Calculated properties

1. Ir(111) slab with a p(2×2) array of O adatoms in threefold fcc positions (¼ monolayer), surface Ir atom (bonded to 9 Ir, and to I of the adsorbate; 1.2 Å below the adsorbate-free surface's top heavy atom; one of 3 alike) beside intact adsorbed HfI4, θ = 0.98 nm⁻²: PBEsol ΔSCF on r2SCAN+rVV10 geometries (remark: its lab check passed, but had no case like this; partly dissociated, with a bond stretched by over 18%; at best metastable, as a reacted form is lower; a bond of the surface opens) Fermi-referenced Ir 4f7/2 XPS binding energy calibrated to a single measured peak 60.38 eV, E_B(Ir 4f7/2) − E_B(substrate Ir 4f7/2) -0.43 eV